Calculated properties

We ran BEEF-vdW on GaZnFe4(110) (space group No. 12) (7.0 Å slab) and found that its work function is 4.72 eV. We ran r2SCAN on RuY3Ba(001) (space group No. 51) (19.9 Å slab) and found that its work function is 2.76 eV. When the (110) surface of MnFe2Ge (space group F-43m) (4.0 Å film) is calculated with PBEsol+SOC, the work function is 4.67 eV. We ran PBEsol on the (101) surface of La3Cu2 (space group I4/mmm) (7.1 Å film) and found that its work function is 3.38 eV.